Calculated properties

* trigonal Mo<sub>4</sub>SSe<sub>2</sub>Te<sub>5</sub> (space group P3m1), neutral Mo vacancy (site 1 of 4), 36-atom cell, from the pure elements: DFT-LDA (remark: doubtful: it includes the strain energy of another functional's geometry) formation energy E<sub>f</sub> 3.60 eV
* PdAu (space group Pmma), neutral Pd vacancy, 32-atom cell, Au-rich: r2SCAN meta-GGA formation energy E<sub>f</sub> 0.69 eV
* InGa3As4 (space group Pm), neutral In interstitial, 32-atom cell, from the pure elements: r2SCAN meta-GGA (remark: doubtful: a label or description may not fit the structure that was computed) formation energy E<sub>f</sub> 2.88 eV
* rhombohedral Bi<sub>8</sub>Pd<sub>3</sub>Pt (space group R-3), neutral Pt antisite on the Bi site (next to 1 Bi and 3 Pd), 24-atom cell, from the pure elements: PET-OMat-S (machine-learned potential) formation energy E<sub>f</sub> 1.05 eV
* hexagonal AgGe<sub>2</sub>La<sub>2</sub>Pd (space group P-6m2), neutral Pd vacancy, 24-atom cell, from the pure elements: optB88-vdW (remark: doubtful: it includes the strain energy of another functional's geometry) formation energy E<sub>f</sub> 1.64 eV
* triclinic Ge<sub>3</sub>Mo<sub>8</sub>Si<sub>3</sub>Ti<sub>2</sub> (space group P1), neutral Ge vacancy (next to 2 Ge and 8 Mo), 32-atom cell, from the pure elements: r2SCAN+SOC (remark: doubtful: it includes the strain energy of another functional's geometry) formation energy E<sub>f</sub> 0.72 eV
* monoclinic RuSiZr (space group Cc), neutral Si vacancy (next to 3 Ru and 6 Zr), 36-atom cell, from the pure elements: MACE-MPA-0 (machine-learned potential) formation energy E<sub>f</sub> 3.34 eV
* tetragonal AuMgSc<sub>2</sub> (space group P4/mmm), neutral Sc vacancy, 32-atom cell, from the pure elements: HSE06 hybrid DFT (remark: doubtful: it includes the strain energy of another functional's geometry) formation energy E<sub>f</sub> 1.67 eV
* tetragonal Pt<sub>2</sub>SrZr<sub>2</sub> (space group I4/mmm), neutral interstitial Zr, 25-atom cell, from the pure elements: DFT (PBEsol) formation energy E<sub>f</sub> 2.44 eV
* monoclinic BNa<sub>3</sub>S<sub>3</sub> (space group C2/c), neutral Na vacancy (site 1 of 2), 28-atom cell, from the pure elements: r2SCAN+rVV10 formation energy E<sub>f</sub> 3.26 eV
* MgLuAlO4 (space group R3m), neutral O vacancy (next to 1 Al and 3 Mg), 28-atom cell, from the pure elements: SevenNet-0+D3(BJ) (machine-learned potential) formation energy E<sub>f</sub> 7.20 eV
* trigonal SSe<sub>3</sub>SnTa (space group P3m1), neutral Sn antisite on the Ta site, 24-atom cell, from the pure elements: rev-vdW-DF2 formation energy E<sub>f</sub> 1.33 eV
* anticotunnite Cs<sub>2</sub>S, neutral Cs vacancy (4-fold site), 48-atom cell, Cs-rich: DFT (PBEsol) formation energy E<sub>f</sub> 2.35 eV
* K3Ta2FeO9 (space group P-3m1), neutral K vacancy (site 2 of 2), 30-atom cell, from the pure elements: r2SCAN meta-GGA formation energy E<sub>f</sub> 4.68 eV
* monoclinic C<sub>5</sub>V<sub>6</sub> (space group C2/m), neutral C vacancy (site 1 of 3), 33-atom cell, C-rich: TM (remark: doubtful: it includes the strain energy of another functional's geometry) formation energy E<sub>f</sub> 1.54 eV
* orthorhombic AsP<sub>2</sub>Rb<sub>2</sub> (space group Fmmm), neutral Rb vacancy (8-fold site), 50-atom cell, from the pure elements: DFT (PBEsol) formation energy E<sub>f</sub> 1.68 eV
* hexagonal CoLa<sub>6</sub>Zn<sub>2</sub> (space group P-62m), neutral interstitial Co, 27-atom cell, from the pure elements: DFT (PBEsol) formation energy E<sub>f</sub> 0.16 eV
* tetragonal Al<sub>2</sub>GaInN<sub>4</sub> (space group P-42c), neutral Ga vacancy, 32-atom cell, from the pure elements: DFT-LDA (remark: doubtful: it includes the strain energy of another functional's geometry) formation energy E<sub>f</sub> 7.49 eV
* MgCu2O4 (space group Imma), neutral Mg vacancy, 28-atom cell, from the pure elements: r2SCAN meta-GGA formation energy E<sub>f</sub> 8.17 eV
* tetragonal As<sub>4</sub>AuLa<sub>2</sub>Ni<sub>3</sub> (space group P-4m2), neutral Ni antisite on the Au site, 40-atom cell, from the pure elements: DFT (PBEsol) formation energy E<sub>f</sub> -0.83 eV
* trigonal Ca<sub>2</sub>InPd<sub>4</sub>Sn (space group P-3m1), neutral Ca antisite on the Sn site, 32-atom cell, from the pure elements: r2SCAN meta-GGA formation energy E<sub>f</sub> 0.71 eV
* orthorhombic Al<sub>6</sub>Co<sub>3</sub>NiRu<sub>2</sub> (space group Pmmm), neutral interstitial C atom, 24-atom cell, from the pure elements: r2SCAN meta-GGA formation energy E<sub>f</sub> 2.75 eV
* double perovskite La<sub>2</sub>LiO<sub>6</sub>Re, neutral O vacancy (site 2 of 3), 40-atom cell, from the pure elements: r2SCAN+D3(BJ) (remark: doubtful: it includes the strain energy of another functional's geometry) formation energy E<sub>f</sub> 5.18 eV
* hexagonal CaINSr (space group P-6m2), neutral I vacancy (next to 6 Sr), 32-atom cell, from the pure elements: HSE06 hybrid DFT (remark: doubtful: it includes the strain energy of another functional's geometry) formation energy E<sub>f</sub> 3.41 eV